Simulation summary

crystal & case & functional & remark & binding energy (positive if bound) relative to interstitial H 7.3 Å into the bixbyite In2O3 (Fermi level at the CBM of bixbyite In2O3) [eV] \\
\hline
O vacancy with one extra H atom near the interface between (001)-oriented bixbyite In$_{2}$O$_{3}$ and an amorphous Al$_{2}$O$_{3}$ overlayer & distance to interface 1: 7.3 Å, bixbyite In$_{2}$O$_{3}$ side & hybrid DFT (HSE06) & one site in one model; not checked against measurements & 0.35 \\